DFT results

According to DFT-r2SCAN, orthorhombic Ga₄Pt (space group Ccce) (remark: doubtful) has a density of states within about 0.2 eV of the Fermi energy of 0.327 states/eV per atom.

At the DFT-r2SCAN level, quaternary Heusler AlCoFeV (space group F-43m) shows a density of states within about 0.2 eV of the Fermi energy of 0.531 states/eV per atom, an avg. Fermi velocity v_F of 2.119 10⁵ m/s, a spin polarization near the Fermi level of 93.49 % and a maximum local spin moment of 0.814 μB.

At the RPBE level, a (11-20) slab of In₂PAs (about 10 Å thick ({110} on the underlying cubic axes), with Sb for the outermost In) shows a density of states within about 0.2 eV of the Fermi energy of 0.660 states/eV per atom.

At the DFT-PBEsol level, tetragonal FeMn (space group P4/mmm) (remark: doubtful) shows a density of states within about 0.2 eV of the Fermi energy of 1.482 states/eV per atom and an avg. Fermi velocity v_F of 3.241 10⁵ m/s.

According to r2SCAN+SOC, the (110) surface plane of tetragonal Ti₃Hf (space group P4/mmm) (4.2 Å film) has a density of states within about 0.2 eV of the Fermi energy of 1.250 states/eV per atom.

According to DFT-PBEsol, D0c AlPt₃ has a density of states within about 0.2 eV of the Fermi energy of 0.491 states/eV per atom.

At the DFT (LDA) level, the (100) surface plane of monoclinic Ti₂SiGe (space group C2/m) (8.7 Å film) shows a density of states within about 0.2 eV of the Fermi energy of 0.753 states/eV per atom.

According to MS2, the (110) surface plane of monoclinic Mo₂W₅ (space group C2/m) (4.3 Å film) has a density of states within about 0.2 eV of the Fermi energy of 1.011 states/eV per atom.

At the DFT-r2SCAN level, the (001) surface plane of orthorhombic Sn₄Pt (space group Ccce) (9.6 Å film) shows a density of states within about 0.2 eV of the Fermi energy of 0.505 states/eV per atom.

At the DFT-r2SCAN level, rock-salt BiLu shows a density of states within about 0.2 eV of the Fermi energy of 0.112 states/eV per atom.

According to DFT-PBE, the (110) surface of β-brass (CuZn) (space group Pm-3m) (14.7 Å film) has a density of states within about 0.2 eV of the Fermi energy of 0.309 states/eV per atom.

At the DFT-PBE level, the (100) surface plane of orthorhombic NiSi (space group Pnma) (7.6 Å film) (remark: doubtful: the average over energy may be far from the value at the Fermi level itself, and can even change the other way) shows a density of states within about 0.2 eV of the Fermi energy of 0.557 states/eV per atom.

According to DFT-PBE, a (110) slab of Al₂NiCo (about 10 Å thick, with Mn for the outermost Al) has a density of states within about 0.2 eV of the Fermi energy of 0.642 states/eV per atom, a spin polarization near the Fermi level of -6.60 % and a maximum local spin moment of 3.359 μB.

At the DFT-r2SCAN level, monoclinic VTiGe₂Si₂ (space group C2) shows a density of states within about 0.2 eV of the Fermi energy of 0.336 states/eV per atom.

According to DFT-PBE, Hf2ZrSe3Te3 (space group Cm) has a density of states within about 0.2 eV of the Fermi energy of 0.200 states/eV per atom.

According to DFT-PBEsol, hexagonal CrNbGe (space group P-62m) has a density of states within about 0.2 eV of the Fermi energy of 0.562 states/eV per atom.

At the DFT-PBE level, the (110) surface plane of B2 AlNi (10.1 Å film) shows a density of states within about 0.2 eV of the Fermi energy of 0.496 states/eV per atom.

At the DFT-PBEsol level, the (0001) surface plane of hcp Fe (9.5 Å film) (remark: doubtful) shows a density of states within about 0.2 eV of the Fermi energy of 1.590 states/eV per atom.

At the DFT-PBEsol level, orthorhombic FeTaSc (space group Fmmm) shows a density of states within about 0.2 eV of the Fermi energy of 1.085 states/eV per atom.

At the DFT-r2SCAN level, the (11-20) surface of 1H-CaAlSi (space group P-6m2) (10.5 Å film) shows a density of states within about 0.2 eV of the Fermi energy of 0.405 states/eV per atom.

At the DFT-r2SCAN level, HfZrN2 (space group C2/m) shows a density of states within about 0.2 eV of the Fermi energy of 0.246 states/eV per atom.

At the DFT-r2SCAN level, the (11-20) surface of Ba2N (space group R-3m) (9.8 Å film) shows a density of states within about 0.2 eV of the Fermi energy of 0.404 states/eV per atom.

According to DFT-PBEsol, the (010) surface plane of orthorhombic VTiO₄ (space group Cmmm) (9.8 Å film) has a density of states within about 0.2 eV of the Fermi energy of 0.347 states/eV per atom, a spin polarization near the Fermi level of 99.14 % and a maximum local spin moment of 0.995 μB.

At the DFT-r2SCAN level, the (10-11) surface of Ti3O2 (space group R-3c) (8.4 Å film) shows a density of states within about 0.2 eV of the Fermi energy of 0.573 states/eV per atom.